We ran vdW-DF-cx on a (11-20)-oriented surface of BaPdNiGa [R3m] (8.6 Å film) and found that its work function is 3.1 eV.
When a (101)-oriented surface of Y5PtAu4 [P4/mmm] (13.9 Å film) is calculated with PBEsol, the work function is 3.5 eV.
We ran HSE06 on a (10-11)-oriented surface of D019 Ti3Sn [P63/mmc] (10.3 Å film) and found that its work function is 3.5 eV.
We ran PBEsol+D3(BJ) on a (001)-oriented surface of CuP2 (copper diphosphide) [P21/c] (6.9 Å film) (remark: doubtful) and found that its work function is 5.2 eV.
When a film, in (010) orientation, of Ni5Si (about 11 Å thick, with Pt for the outermost Ni) is calculated with PBEsol, the work function is 5.3 eV.
We ran PBEsol on a (110)-oriented surface of V4MoIr5 [P4/mmm] (5.8 Å film) and found that its work function is 4.9 eV.
We ran MVS on a (001)-oriented surface of CaNi4Ge6 [I-42m] (13.1 Å film) and found that its work function is 4.5 eV.
We ran r2SCAN on a (001)-oriented surface of CaAuIn2 [Cmcm] (11.3 Å film) and found that its work function is 4.1 eV.